Relaxed structures from a DFT study of In on Al's site at the Al core of the 30° Shockley partial in AlAs (F-43m)

They can include metastable forms and reference structures, such as a clean host or a free molecule. Learned potentials proposed many of the starting structures, and made any amorphous part.

The defect in the perfect supercell (Al287As288In), relaxed in r2SCAN:
576
Lattice="20.8685 -19.675 0 20.8685 19.675 0 0 0 16.0646" pbc="T T T"
As 20.869 -17.215 0
Al 23.187 -16.397 0
As 16.231 -13.933 0
As 23.185 -13.938 0
Al 18.55 -13.115 0
Al 25.503 -13.119 0.001
As 11.594 -10.656 0
As 18.549 -10.656 0
As 25.5 -10.66 0.001
Al 13.912 -9.837 0
Al 20.867 -9.838 0
Al 27.818 -9.841 0.002
As 13.912 -7.378 0
As 20.865 -7.379 0
As 27.797 -7.381 0.01
Al 9.276 -6.558 0
Al 16.23 -6.558 0
Al 23.183 -6.558 0
Al 30.109 -6.559 0.017
As 9.275 -4.099 0
As 16.231 -4.099 0
As 23.186 -4.099 0
As 30.142 -4.098 0
As 37.101 -4.099 0
Al 4.638 -3.279 0
Al 11.594 -3.279 0
Al 18.55 -3.28 0
Al 25.505 -3.279 0
Al 32.451 -3.246 0.018
As 4.638 -0.82 0
As 11.594 -0.82 0
As 18.55 -0.822 0
As 25.506 -0.82 0
As 32.455 -0.792 0.011
As 39.42 -0.818 0
Al 0.001 0 0.001
Al 6.957 -0.001 0
Al 13.913 -0.001 0
Al 20.869 -0.001 0
Al 27.824 0.001 0
Al 34.782 0.008 0.002
As 6.956 2.458 0
As 13.913 2.458 0
As 20.869 2.458 -0.001
As 27.824 2.461 0
As 34.781 2.466 0.001
Al 9.275 3.277 0
Al 16.232 3.276 -0.001
Al 23.188 3.279 0
Al 30.142 3.284 0
Al 37.1 3.283 0.001
As 9.274 5.736 0
As 16.233 5.734 0
As 23.188 5.738 0
As 30.143 5.742 0
Al 11.594 6.555 0
Al 18.551 6.556 0
Al 25.506 6.559 0
Al 32.462 6.56 0
As 11.594 9.016 0
As 18.552 9.016 0
As 25.507 9.018 0
Al 13.924 9.806 0.019
Al 20.87 9.837 0
Al 27.825 9.839 0
As 20.873 12.297 0
As 27.826 12.298 0
Al 16.265 13.116 0.019
Al 23.191 13.117 -0.001
As 23.188 15.576 0
Al 18.552 16.397 0.001
As 13.982 12.247 0.116
Al 19.709 -16.396 2.008
As 19.708 -13.937 2.008
As 26.665 -13.937 2.008
Al 15.071 -13.115 2.009
Al 22.026 -13.118 2.008
As 15.071 -10.656 2.008
As 22.025 -10.659 2.009
As 28.983 -10.658 2.008
Al 10.434 -9.836 2.008
Al 17.39 -9.837 2.008
Al 24.343 -9.839 2.009
As 10.435 -7.377 2.007
As 17.389 -7.378 2.008
As 24.334 -7.379 2.012
As 31.302 -7.378 2.008
Al 12.753 -6.558 2.008
Al 19.707 -6.559 2.008
Al 26.649 -6.558 2.016
Al 33.622 -6.559 2.039
As 5.798 -4.098 2.008
As 12.753 -4.099 2.008
As 19.709 -4.1 2.008
As 26.663 -4.098 2.009
As 33.621 -4.098 2.008
Al 8.116 -3.279 2.008
Al 15.072 -3.28 2.008
Al 22.027 -3.28 2.008
Al 28.982 -3.278 2.009
Al 35.941 -3.278 2.008
As 1.161 -0.819 2.009
As 8.116 -0.82 2.008
As 15.072 -0.821 2.008
As 22.028 -0.82 2.007
As 28.982 -0.817 2.009
As 35.94 -0.819 2.008
Al 3.479 0 2.008
Al 10.435 -0.001 2.008
Al 17.391 -0.003 2.007
Al 24.346 0 2.008
Al 31.296 0.016 2.016
Al 38.259 0.001 2.008
As 3.479 2.46 2.008
As 10.434 2.457 2.008
As 17.392 2.456 2.007
As 24.347 2.459 2.007
As 31.299 2.472 2.012
As 38.258 2.46 2.008
Al 5.797 3.279 2.008
Al 12.753 3.276 2.008
Al 19.71 3.277 2.007
Al 26.665 3.28 2.008
Al 33.621 3.284 2.009
As 12.754 5.735 2.009
As 19.711 5.737 2.007
As 26.666 5.739 2.008
As 33.621 5.742 2.009
Al 15.078 6.541 2.015
Al 8.115 6.557 2.008
Al 22.029 6.558 2.008
Al 28.983 6.561 2.008
As 15.084 8.995 2.023
As 22.03 9.017 2.008
As 28.984 9.02 2.008
Al 10.434 9.836 2.008
Al 17.397 9.833 2.012
Al 24.348 9.838 2.008
As 17.416 12.293 2.023
As 24.35 12.297 2.007
Al 19.727 13.117 2.015
Al 26.668 13.118 2.007
As 19.712 15.576 2.009
Al 22.03 16.397 2.008
As 20.868 -17.216 4.016
Al 23.187 -16.396 4.016
As 16.23 -13.936 4.016
As 23.187 -13.937 4.016
Al 18.549 -13.117 4.016
Al 25.506 -13.117 4.016
As 11.593 -10.655 4.016
As 18.548 -10.658 4.016
As 25.505 -10.658 4.016
Al 13.912 -9.837 4.016
Al 20.866 -9.838 4.017
Al 27.823 -9.838 4.016
As 13.911 -7.378 4.016
As 20.863 -7.379 4.017
As 27.821 -7.378 4.016
Al 9.277 -6.558 4.016
Al 16.229 -6.559 4.016
Al 23.18 -6.558 4.019
Al 30.141 -6.558 4.016
As 9.276 -4.098 4.016
As 16.231 -4.1 4.016
As 23.185 -4.099 4.017
As 30.142 -4.098 4.016
As 37.1 -4.099 4.016
Al 4.639 -3.278 4.016
Al 11.594 -3.28 4.016
Al 18.549 -3.281 4.015
Al 25.504 -3.278 4.017
Al 32.461 -3.277 4.016
As 4.639 -0.819 4.016
As 11.594 -0.821 4.016
As 18.55 -0.823 4.015
As 25.504 -0.819 4.017
As 32.461 -0.817 4.016
As 39.419 -0.82 4.016
Al 0 0 4.016
Al 6.957 0 4.016
Al 13.913 -0.002 4.016
Al 20.868 -0.001 4.015
Al 27.822 0.001 4.017
Al 34.78 0.001 4.016
As 6.957 2.459 4.016
As 13.913 2.457 4.016
As 20.869 2.458 4.015
As 27.823 2.461 4.017
As 34.78 2.461 4.016
Al 9.275 3.279 4.016
Al 16.234 3.27 4.018
Al 23.187 3.279 4.015
Al 30.14 3.286 4.019
Al 37.099 3.28 4.016
As 9.275 5.738 4.016
As 16.237 5.727 4.021
As 23.189 5.738 4.015
As 30.142 5.744 4.017
Al 11.595 6.557 4.016
Al 18.553 6.554 4.017
Al 25.506 6.559 4.016
Al 32.461 6.561 4.017
As 11.594 9.017 4.016
As 18.556 9.013 4.019
As 25.508 9.018 4.015
Al 13.915 9.832 4.019
Al 20.874 9.836 4.017
Al 27.825 9.839 4.015
As 13.918 12.293 4.033
As 20.881 12.295 4.021
As 27.827 12.298 4.015
Al 16.237 13.116 4.019
Al 23.196 13.117 4.018
As 23.19 15.577 4.016
Al 18.551 16.396 4.016
Al 19.709 -16.396 6.024
As 19.708 -13.937 6.024
As 26.665 -13.936 6.024
Al 15.071 -13.116 6.024
Al 22.027 -13.117 6.024
As 15.07 -10.657 6.024
As 22.027 -10.658 6.024
As 28.984 -10.657 6.024
Al 10.434 -9.836 6.024
Al 17.389 -9.838 6.024
Al 24.345 -9.837 6.024
As 10.434 -7.377 6.024
As 17.387 -7.379 6.024
As 24.344 -7.378 6.024
As 31.301 -7.378 6.024
Al 12.753 -6.558 6.024
Al 19.704 -6.559 6.024
Al 26.663 -6.558 6.024
Al 33.621 -6.558 6.024
As 5.799 -4.098 6.024
As 12.753 -4.099 6.024
As 19.708 -4.1 6.024
As 26.664 -4.099 6.024
As 33.62 -4.097 6.024
Al 8.117 -3.278 6.024
Al 15.072 -3.28 6.024
Al 22.026 -3.279 6.024
Al 28.983 -3.278 6.024
Al 35.94 -3.279 6.024
As 1.16 -0.819 6.024
As 8.117 -0.819 6.024
As 15.072 -0.822 6.024
As 22.027 -0.82 6.024
As 28.983 -0.819 6.024
As 35.94 -0.82 6.024
Al 3.479 0 6.024
Al 10.435 0 6.024
Al 17.392 -0.006 6.024
Al 24.345 0.001 6.024
Al 31.301 0.002 6.024
Al 38.259 0 6.024
As 3.478 2.46 6.024
As 10.435 2.459 6.024
As 17.394 2.451 6.024
As 24.346 2.46 6.024
As 31.301 2.462 6.024
As 38.258 2.459 6.024
Al 5.797 3.279 6.024
Al 12.754 3.277 6.024
Al 19.711 3.276 6.024
Al 26.664 3.281 6.024
Al 33.62 3.28 6.024
As 12.754 5.737 6.024
As 19.713 5.735 6.024
As 26.665 5.74 6.024
As 33.62 5.74 6.024
Al 8.116 6.558 6.024
Al 15.075 6.552 6.024
Al 22.031 6.556 6.024
Al 28.982 6.563 6.024
As 15.076 9.011 6.024
As 22.033 9.015 6.024
As 28.983 9.022 6.024
Al 10.434 9.838 6.024
Al 17.394 9.835 6.024
Al 24.35 9.837 6.024
As 17.398 12.295 6.024
As 24.355 12.296 6.024
Al 19.716 13.116 6.024
Al 26.671 13.118 6.024
As 19.711 15.576 6.024
Al 22.03 16.396 6.024
As 20.868 -17.215 8.032
Al 23.187 -16.396 8.032
As 16.23 -13.936 8.032
As 23.187 -13.937 8.032
Al 18.549 -13.117 8.032
Al 25.506 -13.117 8.032
As 11.593 -10.655 8.032
As 18.548 -10.658 8.032
As 25.505 -10.658 8.032
Al 13.912 -9.837 8.032
Al 20.866 -9.838 8.031
Al 27.823 -9.837 8.032
As 13.911 -7.378 8.032
As 20.863 -7.379 8.031
As 27.821 -7.378 8.031
Al 9.277 -6.558 8.033
Al 16.229 -6.559 8.033
Al 23.18 -6.558 8.029
Al 30.141 -6.558 8.032
As 9.276 -4.098 8.032
As 16.231 -4.1 8.032
As 23.185 -4.099 8.031
As 30.142 -4.098 8.032
As 37.1 -4.099 8.032
Al 4.639 -3.278 8.032
Al 11.594 -3.28 8.032
Al 18.549 -3.281 8.033
Al 25.504 -3.278 8.031
Al 32.461 -3.276 8.032
As 4.639 -0.819 8.032
As 11.594 -0.821 8.032
As 18.55 -0.822 8.033
As 25.504 -0.819 8.031
As 32.46 -0.817 8.031
As 39.419 -0.82 8.032
Al 0 0 8.032
Al 6.957 0 8.032
Al 13.913 -0.002 8.032
Al 20.868 -0.001 8.033
Al 27.822 0.002 8.031
Al 34.78 0.001 8.032
As 6.957 2.459 8.032
As 13.913 2.457 8.032
As 20.869 2.458 8.033
As 27.823 2.461 8.031
As 34.78 2.461 8.032
Al 9.275 3.279 8.032
Al 16.234 3.27 8.03
Al 23.187 3.279 8.033
Al 30.14 3.286 8.029
Al 37.099 3.28 8.032
As 9.275 5.738 8.032
As 16.237 5.727 8.027
As 23.188 5.738 8.033
As 30.142 5.744 8.031
Al 11.595 6.557 8.032
Al 18.553 6.554 8.031
Al 25.506 6.559 8.033
Al 32.461 6.561 8.031
As 11.594 9.017 8.032
As 18.556 9.013 8.03
As 25.508 9.018 8.033
Al 13.915 9.832 8.029
Al 20.874 9.836 8.031
Al 27.825 9.84 8.033
As 13.918 12.293 8.015
As 20.881 12.295 8.027
As 27.827 12.298 8.033
Al 16.237 13.116 8.029
Al 23.196 13.117 8.03
As 23.19 15.577 8.032
Al 18.551 16.396 8.032
Al 19.709 -16.396 10.04
As 19.708 -13.937 10.04
As 26.665 -13.937 10.04
Al 15.071 -13.115 10.04
Al 22.026 -13.118 10.04
As 15.071 -10.656 10.04
As 22.025 -10.659 10.039
As 28.983 -10.658 10.04
Al 10.434 -9.836 10.04
Al 17.39 -9.837 10.04
Al 24.342 -9.839 10.039
As 10.435 -7.377 10.041
As 17.389 -7.378 10.04
As 24.334 -7.38 10.036
As 31.301 -7.378 10.04
Al 12.753 -6.558 10.04
Al 19.707 -6.559 10.04
Al 26.649 -6.558 10.032
Al 33.622 -6.559 10.009
As 5.798 -4.098 10.04
As 12.753 -4.099 10.04
As 19.709 -4.1 10.04
As 26.662 -4.098 10.039
As 33.621 -4.098 10.04
Al 8.116 -3.279 10.04
Al 15.072 -3.28 10.04
Al 22.027 -3.28 10.04
Al 28.981 -3.277 10.039
Al 35.941 -3.278 10.04
As 1.161 -0.819 10.04
As 8.116 -0.82 10.04
As 15.072 -0.821 10.04
As 22.028 -0.82 10.04
As 28.982 -0.817 10.039
As 35.94 -0.819 10.04
Al 3.479 0.001 10.04
Al 10.435 -0.001 10.04
Al 17.391 -0.003 10.041
Al 24.346 0 10.04
Al 31.296 0.016 10.031
Al 38.259 0.001 10.04
As 3.479 2.46 10.04
As 10.434 2.457 10.04
As 17.392 2.456 10.041
As 24.347 2.459 10.041
As 31.299 2.472 10.036
As 38.258 2.46 10.04
Al 5.797 3.279 10.04
Al 12.753 3.276 10.04
Al 19.71 3.278 10.041
Al 26.665 3.28 10.04
Al 33.621 3.284 10.039
As 12.754 5.735 10.04
As 19.711 5.737 10.041
As 26.666 5.739 10.04
As 33.621 5.742 10.039
Al 15.078 6.541 10.033
Al 8.115 6.557 10.04
Al 22.029 6.558 10.041
Al 28.983 6.561 10.04
As 15.084 8.994 10.025
As 22.03 9.017 10.041
As 28.984 9.02 10.04
Al 10.434 9.837 10.04
Al 17.397 9.833 10.037
Al 24.348 9.838 10.041
As 17.416 12.293 10.025
As 24.35 12.297 10.041
Al 19.727 13.117 10.033
Al 26.667 13.118 10.041
As 19.712 15.576 10.04
Al 22.03 16.397 10.04
As 13.982 12.247 11.933
As 20.869 -17.215 12.048
Al 23.187 -16.397 12.048
As 16.231 -13.933 12.048
As 23.185 -13.938 12.048
Al 18.55 -13.115 12.048
Al 25.503 -13.119 12.047
As 11.594 -10.656 12.048
As 18.549 -10.657 12.048
As 25.5 -10.66 12.047
Al 13.912 -9.837 12.048
Al 20.867 -9.838 12.048
Al 27.818 -9.841 12.046
As 13.912 -7.378 12.048
As 20.865 -7.379 12.048
As 27.797 -7.381 12.037
Al 9.276 -6.558 12.048
Al 16.23 -6.558 12.048
Al 23.183 -6.558 12.048
Al 30.109 -6.558 12.03
As 9.275 -4.099 12.048
As 16.231 -4.099 12.048
As 23.186 -4.099 12.048
As 30.142 -4.098 12.047
As 37.101 -4.098 12.048
Al 4.638 -3.279 12.048
Al 11.594 -3.279 12.048
Al 18.55 -3.281 12.048
Al 25.505 -3.279 12.048
Al 32.451 -3.246 12.03
As 4.638 -0.82 12.048
As 11.594 -0.82 12.048
As 18.55 -0.822 12.048
As 25.506 -0.82 12.048
As 32.455 -0.792 12.037
As 39.42 -0.818 12.048
Al 0.002 0 12.047
Al 6.957 -0.001 12.048
Al 13.913 -0.001 12.048
Al 20.869 -0.001 12.048
Al 27.824 0.001 12.048
Al 34.782 0.008 12.046
As 6.956 2.458 12.048
As 13.913 2.458 12.048
As 20.869 2.458 12.048
As 27.824 2.461 12.048
As 34.781 2.466 12.047
Al 9.275 3.277 12.048
Al 16.232 3.276 12.049
Al 23.188 3.279 12.048
Al 30.142 3.284 12.048
Al 37.1 3.283 12.048
As 9.274 5.736 12.048
As 16.233 5.734 12.048
As 23.188 5.738 12.049
As 30.143 5.743 12.048
Al 11.594 6.556 12.048
Al 18.551 6.556 12.048
Al 25.506 6.559 12.048
Al 32.462 6.56 12.048
As 11.594 9.016 12.048
As 18.552 9.016 12.048
As 25.507 9.018 12.049
Al 13.924 9.806 12.03
Al 20.87 9.837 12.048
Al 27.825 9.839 12.048
As 20.873 12.297 12.048
As 27.826 12.298 12.048
Al 16.265 13.116 12.03
Al 23.191 13.117 12.049
As 23.188 15.576 12.048
Al 18.552 16.397 12.048
Al 19.713 -16.39 14.056
As 19.71 -13.933 14.056
As 26.657 -13.945 14.056
Al 15.072 -13.115 14.056
Al 22.028 -13.116 14.056
As 15.071 -10.656 14.056
As 22.026 -10.657 14.056
As 28.964 -10.678 14.056
Al 10.434 -9.836 14.056
Al 17.39 -9.837 14.056
Al 24.344 -9.838 14.056
As 10.435 -7.377 14.056
As 17.389 -7.378 14.056
As 24.34 -7.378 14.056
As 31.166 -7.426 14.056
Al 12.753 -6.558 14.056
Al 19.707 -6.559 14.056
Al 26.657 -6.558 14.056
In 33.622 -6.558 14.057
As 5.798 -4.098 14.056
As 12.753 -4.099 14.056
As 19.709 -4.1 14.056
As 26.664 -4.099 14.056
As 33.621 -3.953 14.056
Al 8.116 -3.279 14.056
Al 15.072 -3.28 14.056
Al 22.027 -3.28 14.056
Al 28.982 -3.278 14.056
Al 35.961 -3.247 14.056
As 1.159 -0.821 14.056
As 8.116 -0.82 14.056
As 15.072 -0.821 14.056
As 22.028 -0.82 14.056
As 28.983 -0.818 14.056
As 35.953 -0.793 14.056
Al 3.477 -0.002 14.056
Al 10.435 -0.001 14.056
Al 17.391 -0.002 14.056
Al 24.346 0 14.056
Al 31.3 0.009 14.056
Al 38.27 0.014 14.056
As 3.475 2.456 14.056
As 10.434 2.458 14.056
As 17.392 2.456 14.056
As 24.347 2.459 14.056
As 31.301 2.467 14.056
As 38.264 2.47 14.056
Al 5.793 3.273 14.056
Al 12.753 3.278 14.056
Al 19.71 3.278 14.056
Al 26.665 3.28 14.056
Al 33.621 3.283 14.056
As 12.754 5.737 14.056
As 19.71 5.737 14.056
As 26.665 5.739 14.056
As 33.621 5.742 14.056
Al 8.106 6.543 14.056
Al 15.073 6.555 14.056
Al 22.029 6.558 14.056
Al 28.983 6.561 14.056
As 15.073 9.015 14.056
As 22.029 9.017 14.056
As 28.984 9.02 14.056
Al 10.412 9.807 14.056
Al 17.392 9.836 14.056
Al 24.348 9.838 14.056
As 17.393 12.296 14.056
As 24.35 12.297 14.056
Al 19.712 13.116 14.056
Al 26.667 13.118 14.056
As 19.71 15.576 14.056
Al 22.028 16.395 14.056
